Calculated properties

* CaAg6O8 in Fm-3m, #225: r2SCAN lightness in the CIE L*a*b* color space 54, color coordinate a* 7, b* -14, C* 16
* Ru4RhPt in C2/m, #12: r2SCAN lightness in the CIE L*a*b* color space 91, color coordinate a* 0.00, b* 0.00, C* 1
* Sr2Rh4InGe3 in P-4m2, #115: r2SCAN lightness in the CIE L*a*b* color space 79, color coordinate a* 0.00, b* 5, C* 5
* Ca2Pt7CuP3 in I-4m2, #119: r2SCAN lightness in the CIE L*a*b* color space 79, color coordinate a* 0.00, b* 7, C* 7
* YPt4In4 in P6_3/mmc, #194: r2SCAN lightness in the CIE L*a*b* color space 77, color coordinate a* 2, b* 9, C* 10
* Mg5AgIn8 in I-4, #82: r2SCAN lightness in the CIE L*a*b* color space 93, color coordinate a* 0.00, b* -1, C* 1
* La2Ga2Sn in P4/mbm, #127: r2SCAN lightness in the CIE L*a*b* color space 80, color coordinate a* 1, b* 2, C* 2
* U3Fe2C5 in I4/mmm, #139: r2SCAN lightness in the CIE L*a*b* color space 75, color coordinate a* 1, b* 4, C* 4
* Ba2CaPd4In3 in P-4m2, #115: r2SCAN lightness in the CIE L*a*b* color space 79, color coordinate a* 4, b* 18, C* 18
* CaZnAl2 in Cmcm, #63: r2SCAN lightness in the CIE L*a*b* color space 82, color coordinate a* 1, b* -1, C* 2
* YAu5Al2 in Immm, #71: r2SCAN lightness in the CIE L*a*b* color space 84, color coordinate a* 2, b* 12, C* 12
* MgRhIn in P42/mmc: r2SCAN lightness in the CIE L*a*b* color space 73, color coordinate a* 5, b* 12, C* 13
* Hf2NiP2 in P6_3/mmc, #194: r2SCAN lightness in the CIE L*a*b* color space 78, color coordinate a* -4, b* 1, C* 4
* Hf3NiIr2Ga2Al in Amm2, #38: r2SCAN lightness in the CIE L*a*b* color space 75, color coordinate a* 5, b* 0.00, C* 5
* SrPt2In in R-3m, #166: r2SCAN lightness in the CIE L*a*b* color space 80, color coordinate a* -1, b* 12, C* 12
* ScTa4C4 in I4/m, #87: r2SCAN lightness in the CIE L*a*b* color space 77, color coordinate a* 0.00, b* -1, C* 2